Simulation summary

Calculations on monoclinic O₂Sc (No. 12) with r2SCAN yield a distance to the next valence band of 0.00 eV.
With r2SCAN, we obtain for monoclinic BiCsF₆Pd (No. 8) a distance to the next valence band of 0.17 eV.
With r2SCAN, we obtain for monoclinic CCl₂Hg₂N₂ (No. 14) a distance to the next valence band of 0.17 eV.
With r2SCAN+rVV10, we obtain for rhombohedral AlAs₂In (No. 160) a distance to the next valence band of 0.00 eV.
Calculations on monoclinic CaCeNa₂Se₄ (No. 10) with r2SCAN+rVV10 yield a distance to the next valence band of 0.00 eV.
With r2SCAN, we obtain for orthorhombic O₆Ta₂Zn (No. 44) a distance to the next valence band of 0.23 eV.
Calculations on orthorhombic AlCl₈Nb (No. 63) with r2SCAN+rVV10 yield a distance to the next valence band of 0.03 eV.
With r2SCAN+rVV10, we obtain for cubic Au₂Se (No. 224) a distance to the next valence band of 0.00 eV.
Calculations on orthorhombic MgO₄S (No. 62) with r2SCAN yield a distance to the next valence band of 0.00 eV.
With r2SCAN, we obtain for hexagonal GeLi₈O₆ (No. 185) a distance to the next valence band of 0.00 eV.
Calculations on triclinic C₁₂H₁₆Cl₂N₄O₅ (No. 2) with r2SCAN+rVV10 yield a distance to the next valence band of 0.01 eV.
Calculations on tetragonal Ag₄S₄Ti (No. 121) with r2SCAN yield a distance to the next valence band of 0.19 eV.